DFT results

Crystal & System & Theory & Remark & Result \\
\hline
a parallel bilayer of SnSe2 with its upper layer shifted 7/12 of the cell's long diagonal from AbC CaB stacking & sites lettered from the bottom, anions in capitals, AbC AbC is at 1/3 & r²SCAN+rVV10 & not checked against measurements & energy relative to AbC AbC stacking 24.75 meV per unit cell; interlayer spacing between the facing atomic planes 3.282 Å \\
a parallel bilayer of HfSe2 on ZrSe2 in AbC CaB stacking & sites lettered from the bottom, anions in capitals, strained to a common lattice & optB86b-vdW & not checked against measurements; sensitive to the choice of valence shells & energy relative to AbC AbC stacking 89.45 meV per unit cell; interlayer spacing between the facing atomic planes 3.600 Å \\
parallel bilayer of PtSe2 on HfS2 midway between AbC AbC and AbC BcA stacking & sites lettered from the bottom, anions in capitals, strained to a common lattice & r²SCAN+rVV10 & not checked against measurements & energy relative to AbC AbC stacking 20.58 meV per unit cell; interlayer spacing between the facing atomic planes 3.215 Å; electrostatic potential step (vacuum above minus below) 5.7 mV \\
AbC BcA-stacked parallel PtSe$_2$-on-HfSe$_2$ heterobilayer & sites lettered from the bottom, anions in capitals, strained to a common lattice & r²SCAN+rVV10 & not checked against measurements & energy relative to AbC AbC stacking 18.61 meV per unit cell; interlayer spacing between the facing atomic planes 3.201 Å; electrostatic potential step (vacuum above minus below) -33.3 mV; interlayer shear mode of rigid layers 11.0 cm-1; interlayer breathing mode of rigid layers 25.6 cm-1; electron transfer from the lower layer to the upper 1.30 ×10¹² cm⁻² \\